Computed values

* ScAlO3 perovskite (space group Pnma), (121) surface, ending in O over 2 O, O and O: DFT-r2SCAN calculated surface band gap 4.30 eV
* cristobalite-like germanium(IV) selenide (space group I-42d), point defect Sb_Ge, in the growth environment that most promotes this defect: r2SCAN+rVV10 with HSE06 band edges formation energy (charge +1, Fermi level at VBM) 0.04 eV, formation energy (charge 0, Fermi level at VBM) 1.08 eV, formation energy (charge -1, Fermi level at VBM) 2.18 eV
* alphaII-oxovanadium(V) phosphate, point defect H_i: r2SCAN+rVV10 with HSE06 band edges (remark: further charges may be stable) charge-state transition level (0/+1) referenced to the VBM 2.13 eV, donor ionization energy (0/+1) 0.98 eV
* monoclinic zirconium(IV) oxide, Ga_Zr-Hf_Zr pair: DFT-HSE06 (remark: the host may rearrange around Ga_Zr–Hf_Zr(+1); the host may rearrange around Ga_Zr(+1)) association energy ((Ga_Zr-Hf_Zr)[+1] formed from Ga_Zr[+1] + Hf_Zr[0], > 0 is attractive) -0.01 eV
* Lu2Cr2C3 (space group C2/m), (20-1) surface, C termination above Cr and, on the other side, Lu termination above C: DFT-r2SCAN mean surface excess energy per unit area 2.14 J m-2, mean direction-averaged surface stress (tensile positive) -0.8 N/m
* HgCdSeS (space group R3m), (01-18) surface, HgSe (out of HgCdSeS) termination above HgCdSeS, from the bulk band edges: r2SCAN+rVV10 ionization potential 5.78 eV
* spinel tritin tetranitride (space group Fd-3m), point defect P_N: r2SCAN with HSE06 band edges (remark: further charges may be stable) ZPL position for hole capture by a center of charge 0 0.96 eV, Franck-Condon shift d_FC for capture of a hole by a center of charge 0 0.31 eV, mean phonon energy ħω for hole capture at q = 0 45 meV, S (Huang–Rhys, lower bound) for h⁺ capture at q = 0 6.9, ΔE_b (classical, nonradiative hole capture, q = 0) 0.34 eV, peak emission energy E_em for hole capture at charge 0 (if radiative) 0.65 eV
* hafnium(IV) silicate (HfSiO4) (space group I41/amd), N_O-N_O pair: DFT-r2SCAN energy of the lowest-lying structure found with net charge -2 and pair distance 3.36 Å, referenced to the closest pair -0.14 eV, energy of the lowest-lying structure found with net charge -2 and pair distance 4.03 Å, referenced to the closest pair 0.04 eV, energy of the lowest-lying structure found with net charge -2 and pair distance 4.14 Å, referenced to the closest pair -0.15 eV, energy of the lowest-lying structure found with net charge -2 and pair distance 4.19 Å, referenced to the closest pair 0.06 eV, energy of the lowest-lying structure found with net charge -2 and pair distance 4.53 Å, referenced to the closest pair -0.15 eV, energy of the lowest-lying structure found with net charge -2 and pair distance 4.9 Å, referenced to the closest pair -0.12 eV